DFT results

Al3Fe (space group Pm-3m, cubic) by GGA-PBE (remark: doubtful) => mean atomic volume 13.7 A^3/atom
Bi2SeTe2 (space group R3m, rhombohedral), uniaxial strain ∥ [1-100]: +0.8% by PBE+D3(BJ) => avg. transverse strain ε_T -0.270 %
Pb3S2Se (space group P-3m1, trigonal) by GGA-PBEsol => mean atomic volume 26.5 A^3/atom
HfLa2MnO6 (space group P4/mmm, tetragonal), at a pressure of 6 GPa by GGA-PBEsol => density of states N(E) averaged over approximately E_F ± 0.2 eV 0.366 states/eV per atom, spin polarisation of the electronic states near the Fermi level -50.92 %, maximum atom-resolved spin moment 2.204 μB
AuInPd6 (space group P4/mmm, tetragonal) by r²SCAN => calculated energy gap 0.00 eV
Pb2PdHgO4 (space group P4/mmm) by GGA-PBEsol => mean atomic volume 17.8 A^3/atom
CuO4Sn3 (space group P4mm, tetragonal), +3% (001) biaxial strain, out-of-plane dimension fixed by r2SCAN+rVV10 => density of states N(E) averaged over approximately E_F ± 0.2 eV 0.228 states/eV per atom, strain energy per atom 19.44 meV per atom, mean in-plane stress (negative in compression) 6.260 GPa
As2Co2TiZr (space group P-4m2, tetragonal) by GGA-PBEsol (remark: without LO-TO splitting) => maximum zone-center phonon frequency (no LO-TO splitting) 298 1/cm
GaAl2BAs4 (space group Pmm2) by r²SCAN => formation energy from the elements -0.31 eV/atom
MnP-type PdSn, +2% equibiaxial strain in (100) by LAK => density of states N(E) averaged over approximately E_F ± 0.2 eV 0.256 states/eV per atom
MoN2Ti (space group P-6, hexagonal), +4.5% (0001) biaxial strain, out-of-plane dimension fixed by WC => density of states N(E) averaged over approximately E_F ± 0.4 eV 0.211 states/eV per atom
MgPtScSi (space group P6_3mc, hexagonal), -4.5% [1-100] uniaxial strain, lateral dimensions fixed by PET-MAD-S 1.6 (machine-learned potential) => strain energy per atom 26.46 meV per atom, σ (uniaxial, tension positive) -11.34 GPa
LaHfNO2 (space group Pmma), at 12 GPa by r²SCAN => mean atomic volume 13.2 A^3/atom
Hf2O8TiZr (space group Cmmm, orthorhombic), +1.2% equibiaxial strain in (010) by PET-OMat-S (machine-learned potential) => strain energy per atom 5.664 meV per atom, mean in-plane stress (negative in compression) 6.006 GPa
FeNi3 (space group P2/m, monoclinic) by GGA-PBE (remark: doubtful: it includes the strain energy of another functional's geometry) => formation energy from the elements -0.03 eV/atom
Fe4Co5Pt (space group Cmmm) by EAM (force field) => mean atomic volume 11.6 A^3/atom